TaIrTiAl [F-43m] was studied in hybrid DFT (HSE06) (remark: not the ground state), where its stiffness matrix element C44 equals 128.0 GPa, its maximum site-projected spin moment equals 1.830 μB, its Poisson's ratio (Hill) equals 0.270, its aggregate compressional wave velocity V_P equals 5.437 km/s, its v_t (polycrystal) equals 3.053 km/s and its elastic Debye temperature θ_D equals 404.9 K.
C1 Ga1 Mo2 [#160] was studied in PET-OMAD-S (machine-learned potential), where its stiffness matrix element C44 equals 130.6 GPa, its Poisson's ratio (Hill) equals 0.292, its aggregate compressional wave velocity V_P equals 5.784 km/s, its v_t (polycrystal) equals 3.133 km/s and its elastic Debye temperature θ_D equals 443.8 K.
Ag1 Al9 Mo1 W1 [#149] was studied in MACE-MPA-0 (machine-learned potential), where its stiffness matrix element C44 equals 74.99 GPa, its Poisson's ratio (Hill) equals 0.284, its aggregate compressional wave velocity V_P equals 6.384 km/s, its v_t (polycrystal) equals 3.507 km/s and its elastic Debye temperature θ_D equals 469.3 K.
Ca2 O3 Sr1 [#164] was studied in PET-OMat-S+D3(BJ) (machine-learned potential), where its stiffness matrix element C44 equals 74.85 GPa, its Poisson's ratio (Hill) equals 0.220, its aggregate compressional wave velocity V_P equals 6.957 km/s, its v_t (polycrystal) equals 4.168 km/s and its elastic Debye temperature θ_D equals 558.6 K.
Within PET-OMAD-S (machine-learned potential), Cs1 I3 Na2 [#164] is found to have a stiffness matrix element C44 of 9.53 GPa, a Poisson's ratio (Hill) of 0.297, an aggregate compressional wave velocity V_P of 2.320 km/s, a v_t (polycrystal) of 1.247 km/s and an elastic Debye temperature θ_D of 121.9 K.
Within PET-OMat-S (machine-learned potential), Mg1 Pt2 Zn3 [#191] is found to have a stiffness matrix element C44 of 43.02 GPa, a Poisson's ratio (Hill) of 0.382, an aggregate compressional wave velocity V_P of 3.827 km/s, a v_t (polycrystal) of 1.674 km/s and an elastic Debye temperature θ_D of 220.3 K.
Within PET-OMat-S (machine-learned potential), Li1 Lu1 S2 [#141] is found to have a stiffness matrix element C44 of 35.81 GPa, a Poisson's ratio (Hill) of 0.201, an aggregate compressional wave velocity V_P of 4.474 km/s, a v_t (polycrystal) of 2.737 km/s and an elastic Debye temperature θ_D of 334.1 K.
Within Stillinger-Weber (force field), Cd2 Te5 Zn3 [#160] is found to have a stiffness matrix element C44 of 16.95 GPa, a Poisson's ratio (Hill) of 0.317, an aggregate compressional wave velocity V_P of 3.651 km/s, a v_t (polycrystal) of 1.891 km/s and an elastic Debye temperature θ_D of 201.8 K.